First-principles data

compound  space group  case  functional  remark  energy of formation [eV]  measured
Nb1 S2 Se2 Sn1  P3m1  neutral S self-interstitial, supercell size: 24 atoms, reference: pure elements  DFT (LDA)  doubtful: it includes the strain energy of another functional's geometry  0.52  -
ordered Ni2Ge0.5Si0.5  Pmn2_1  neutral antisite Si on the Ni sublattice (site 4 of 4), supercell size: 24 atoms, reference: pure elements  PET-OMat-S (machine-learned potential)  -  1.45  -
Al6 N1 P5  P31m  neutral antisite N on the P sublattice (site 1 of 2), supercell size: 36 atoms, reference: pure elements  DFT-PBE  -  -0.39  -
W4SSe7  P3m1  neutral S interstitial, 36-atom cell, from the pure elements  PBE+D3(BJ)  -  1.60  -
CuPt-ordered In0.5Ga0.5P  R3m  neutral interstitial Li atom, supercell size: 28 atoms, reference: pure elements  DFT-PBE  -  0.15  -
ordered Ge1.5Si1.5N4  P-6  neutral antisite Si on the Ge sublattice, supercell size: 28 atoms, reference: pure elements  MACE-MPA-0 (machine-learned potential)  -  -2.40  -
ordered Cd0.5Zn0.5Te  P-4m2  neutral antisite Te on the Cd sublattice, supercell size: 32 atoms, reference: pure elements  SevenNet-0 (machine-learned potential)  -  1.41  -
ordered Al0.5Ga0.5P0.25As0.75  Pm  neutral Al vacancy defect (next to 4 As), supercell size: 32 atoms, reference: pure elements  DFT (LDA)  doubtful: it includes the strain energy of another functional's geometry  4.16  -
Cd1 Mn1 S2  R3m  neutral Cd vacancy defect, supercell size: 28 atoms, reference: pure elements  DFT-PBE  doubtful: it includes the strain energy of another functional's geometry  1.91  -
MgCdZn2S4  P3m1  neutral S interstitial, under +1.5% of biaxial strain in the (0001) plane, 32-atom cell, from the pure elements  DFT-PBEsol  -  1.49  -
nickel disilicide  Fm-3m  neutral Ni vacancy defect, Si-rich limit, 24-atom supercell  DFT-PBEsol  -  1.08  -
La1 Nb2 O8 Y1  C2  neutral O vacancy defect (site 2 of 4), supercell size: 24 atoms, reference: pure elements  SevenNet-0 (machine-learned potential)  -  5.99  -
ordered TiSi0.5Ge0.5  C2/m  neutral antisite Ti on the Ge sublattice, +2.4% biaxial strain in the (001) plane of the ordered structure, 36-atom supercell, referenced to the pure elements  DFT-PBEsol  doubtful: it includes the strain energy of another functional's geometry  -0.14  -
Nb2S2SeTe  P3m1  neutral S vacancy (site 1 of 2), 24-atom cell, from the pure elements  DFT-PBE  doubtful: it includes the strain energy of another functional's geometry  2.55  -
C3 Hf2 Zr2  R3m  neutral Hf vacancy defect (site 1 of 2), supercell size: 28 atoms, reference: pure elements  WC  doubtful: it includes the strain energy of another functional's geometry  8.33  -
iridium  -  neutral interstitial H atom, supercell size: 36 atoms, reference: pure elements  PET-MAD-S 1.6 (machine-learned potential)  -  1.09  -
MgZn2O3  C2/m  neutral O vacancy (site 2 of 4), 24-atom cell, from the pure elements  WC  -  5.15  -
Ge2 Sb1 Sc1 Te5  P3m1  neutral antisite Ge on the Sb sublattice, supercell size: 36 atoms, reference: pure elements  DFT-PBE  doubtful: it includes the strain energy of another functional's geometry  -0.10  -
ordered Cd0.75Zn0.25S0.5Se0.5  P3m1  neutral Se vacancy defect (next to 4 Cd), supercell size: 32 atoms, reference: pure elements  DFT-r2SCAN  -  2.75  -
ordered GeS0.25Te0.75  Pm  neutral antisite Ge on the Te sublattice (site 3 of 3), supercell size: 32 atoms, reference: pure elements  MACE-MPA-0 (machine-learned potential)  -  1.06  -
ordered Hf0.5Zr0.5O2  Pmmn  neutral antisite Zr on the Hf sublattice, supercell size: 48 atoms, reference: pure elements  DFT-r2SCAN  -  0.10  -
trigonal Te  P3221  neutral Te vacancy, under +1.6% of biaxial strain in the (0001) plane, 27-atom cell, from the pure elements  rev-vdW-DF2  doubtful  1.17  Te (P3121): vacancy formation energy = 0.8 eV (single crystal, approximate, from quenched-in acceptor concentration attributed to vacancies, quenching)
Ga1 Ge2 Te2 Tl1  R3m  neutral antisite Ge on the Tl sublattice, supercell size: 24 atoms, reference: pure elements  DFT (LDA)  -  0.10  -
I4 Mg1 Pb1  P-3m1  neutral Mg vacancy defect, supercell size: 24 atoms, reference: pure elements  DFT (LDA)  doubtful: it includes the strain energy of another functional's geometry  4.84  -